Within GW (G0W0@r2SCAN), (ClO<sub>2</sub>)PF<sub>6</sub> [#35] (start: r²SCAN) is found to have a computed band gap of 6.33 eV.

ThCr2Si2-type BaRh2As2 [I4/mmm] was studied in DFT (r2SCAN), where its computed band gap equals 0.00 eV.

LiF [#109] was studied in hybrid DFT (HSE06), where its computed band gap equals 8.36 eV. As measured, LiF (Fm-3m) has a band gap of 13.6 eV (direct, at zone centre).

Within G0W0 with spin-orbit coupling, SrGa2AsH2 [Cm] is found to have a computed band gap of 1.59 eV.